According to r²SCAN, Bi7O12 [R-3] has an E_form of -1.2 eV atom⁻¹.

At the r2SCAN+rVV10 level, Cs3Na3Sb2 [P-4m2] shows an E_form of -0.5 eV atom⁻¹.